First-principles data

Formula, Symmetry, Method, Remark, Energy of formation [eV/atom], experiment
BeCu₂PbTe₄, "Ama2, orthorhombic", r2SCAN, doubtful: it includes the strain energy of another functional's geometry, -0.20, -
CaGaLaSn, "Amm2, orthorhombic", LDA, -, -0.69, -
BaFeLaNbO₆, "I4̄, tetragonal", MS2, doubtful, -2.82, -
Y5AsSe4, Immm, AM05, doubtful: it includes the strain energy of another functional's geometry, -1.78, -
Zr2Ta3Cr, R-3m, r2SCAN, -, 0.08, -
In2Al3P4Sb, Imm2, MS1, -, -0.43, -
B₂CoNi, "Pmc2₁, orthorhombic", HSE06, doubtful: it includes the strain energy of another functional's geometry, -0.13, -
B₄VW, "Pmmm, orthorhombic", PBEsol, -, -0.48, -
C₃₂H₃₄N₂O₂S₂, "P1̄, triclinic", HSE06+D3(BJ), doubtful: it includes the strain energy of another functional's geometry, -0.13, -
ordered YAs₀.₅Sb₀.₅, "P4/mmm, tetragonal", HSE06, doubtful: it includes the strain energy of another functional's geometry, -1.55, -
Co₇Ir, "P4/mmm, tetragonal", r2SCAN, doubtful: it relaxed to a cell whose proportions differ from the given one's by over 8%, -0.01, -
NiRh₂Se₆, "C2/m, monoclinic", r2SCAN, doubtful: it includes the strain energy of another functional's geometry, -0.41, -
Ba₃Nb₄O₁₅Sr₂, "P3m1, trigonal", PBEsol, -, -3.02, -
IrAgCuAl5, P3m1, SCAN, doubtful: it includes the strain energy of another functional's geometry, -0.44, -
Pt₃Sn, "Pmmn, orthorhombic", MACE-MPA-0 (machine-learned potential), -, -0.28, "Pt3Sn (phase not stated): formation enthalpy = -200 kJ/mol, or -0.52 eV/atom"
Pb4Mg2Se5Te, P-3m1, PBEsol, -, -0.69, -
La2Ni3MnGe4, P-4m2, LDA, doubtful: it includes the strain energy of another functional's geometry, -0.62, -
Br₂I₂Pt, "Cmmm, orthorhombic", RPA@r2SCAN, -, -0.39, -
Fe₂LaSi, "P6₃/mmc, hexagonal", optPBE-vdW, -, -0.34, -
OScSi, "R3̄m, rhombohedral", PBEsol, -, -2.14, -
Cu2ZnGeTe4, I-4, MS-B86bl, doubtful: it includes the strain energy of another functional's geometry, -0.17, -
Al₂C₃Cr₅, "R3̄m, rhombohedral", SevenNet-l3i5 (machine-learned potential), -, -0.21, -
Au₅Fe, "Cmmm, orthorhombic", PET-OMat-S (machine-learned potential), not the ground state, 0.08, -
MgNiGa5, P4/mmm, PBEsol, -, -0.19, -
F₅Li, "I4₁/amd, tetragonal", LDA, doubtful: it includes the strain energy of another functional's geometry, -0.95, -
AuCdY₄, "P4/mmm, tetragonal", MACE-MPA-0 (machine-learned potential), -, -0.38, -
Co₄GeMn₂Si, "P4/mmm, tetragonal", r2SCAN, -, -0.40, -
KLaS₂Se₂Si, "P2₁, monoclinic", SCAN+rVV10, doubtful: it includes the strain energy of another functional's geometry, -1.60, -
CdPbSe₂, "P3m1, trigonal", MACE-MPA-0 (machine-learned potential), -, -0.50, -
Be₃S₄Te₂Zn₃, "P3m1, trigonal", PBEsol, -, -0.67, -
Zr2Cu3AgSn4, C222, HSE06, doubtful: it includes the strain energy of another functional's geometry, -0.06, -
GaO₃Sn, "P3̄1m, trigonal", r2SCAN+D3(BJ), -, -1.79, -